Ni3Au2CuSn6 (space group P-31m) was studied in SevenNet-l3i5 (machine-learned potential), where its C44 equals 28.84 GPa, its Poisson's ratio from the Hill-averaged bulk and shear moduli equals 0.383, its polycrystalline longitudinal elastic wave velocity vl equals 3.568 km s⁻¹, its transverse sound velocity vt of the polycrystalline aggregate equals 1.555 km s⁻¹ and its Debye temperature derived from elastic moduli equals 193.6 K.
Sc2SnN (space group P63/mmc) was studied in PET-OMat-S (machine-learned potential), where its C44 equals 62.88 GPa, its Poisson's ratio from the Hill-averaged bulk and shear moduli equals 0.227, its polycrystalline longitudinal elastic wave velocity vl equals 6.039 km s⁻¹, its transverse sound velocity vt of the polycrystalline aggregate equals 3.587 km s⁻¹ and its Debye temperature derived from elastic moduli equals 458.2 K.
tetragonal SrRbCl3 (space group P4/mbm) was studied in HSE06, where its C44 equals 8.46 GPa, its Poisson's ratio from the Hill-averaged bulk and shear moduli equals 0.300, its polycrystalline longitudinal elastic wave velocity vl equals 3.583 km s⁻¹, its transverse sound velocity vt of the polycrystalline aggregate equals 1.914 km s⁻¹ and its Debye temperature derived from elastic moduli equals 195.4 K.
Within EAM (force field), Ag3Cu2 (space group P4mm) is found to have a C44 of 55.59 GPa, a Poisson's ratio from the Hill-averaged bulk and shear moduli of 0.362, a polycrystalline longitudinal elastic wave velocity vl of 4.180 km s⁻¹, a transverse sound velocity vt of the polycrystalline aggregate of 1.946 km s⁻¹ and a Debye temperature derived from elastic moduli of 264.8 K.
tetragonal Sn2Nb2ZrHf (space group I4mm) was studied in PET-OMat-S (machine-learned potential), where its C44 equals 32.83 GPa and its Poisson's ratio from the Hill-averaged bulk and shear moduli equals 0.361.
Within PET-OMat-S (machine-learned potential), trigonal NiCo2Mo3Si3 (space group P3m1) is found to have a C44 of 58.04 GPa, a Poisson's ratio from the Hill-averaged bulk and shear moduli of 0.395, a polycrystalline longitudinal elastic wave velocity vl of 5.751 km s⁻¹, a transverse sound velocity vt of the polycrystalline aggregate of 2.394 km s⁻¹ and a Debye temperature derived from elastic moduli of 331.4 K.
Within PET-MAD-S 1.6 (machine-learned potential), tetragonal Pt2YMg (space group P4/mmm) (remark: doubtful: it relaxed to a cell whose proportions differ from the given one's by over 8%) is found to have a C44 of 47.04 GPa, a Poisson's ratio from the Hill-averaged bulk and shear moduli of 0.346, a polycrystalline longitudinal elastic wave velocity vl of 3.669 km s⁻¹, a transverse sound velocity vt of the polycrystalline aggregate of 1.780 km s⁻¹ and a Debye temperature derived from elastic moduli of 224.6 K.
hexagonal Ag2Ti (space group P6/mmm) was studied in EAM (force field), where its C44 equals 16.20 GPa, its Poisson's ratio from the Hill-averaged bulk and shear moduli equals 0.376, its polycrystalline longitudinal elastic wave velocity vl equals 4.388 km s⁻¹, its transverse sound velocity vt of the polycrystalline aggregate equals 1.957 km s⁻¹ and its Debye temperature derived from elastic moduli equals 251.9 K.
hexagonal Co3Ru7 (space group P-6m2) was studied in MACE-MPA-0 (machine-learned potential), where its C44 equals 139.9 GPa and its Poisson's ratio from the Hill-averaged bulk and shear moduli equals 0.252.
Within EAM (force field), tetragonal FeZr3 (space group P4/mmm) is found to have a C44 of 72.03 GPa, a Poisson's ratio from the Hill-averaged bulk and shear moduli of 0.352, a polycrystalline longitudinal elastic wave velocity vl of 4.798 km s⁻¹, a transverse sound velocity vt of the polycrystalline aggregate of 2.293 km s⁻¹ and a Debye temperature derived from elastic moduli of 286.8 K.
MoFe3Ir12 (space group P4/mmm) was studied in MACE-MPA-0 (machine-learned potential) (remark: not the ground state), where its C44 equals 230.5 GPa and its Poisson's ratio from the Hill-averaged bulk and shear moduli equals 0.241.
rhombohedral MoTa7 (space group R-3m) was studied in PET-OMat-S (machine-learned potential), where its C44 equals 40.47 GPa, its Poisson's ratio from the Hill-averaged bulk and shear moduli equals 0.408, its polycrystalline longitudinal elastic wave velocity vl equals 3.909 km s⁻¹, its transverse sound velocity vt of the polycrystalline aggregate equals 1.539 km s⁻¹ and its Debye temperature derived from elastic moduli equals 198.5 K.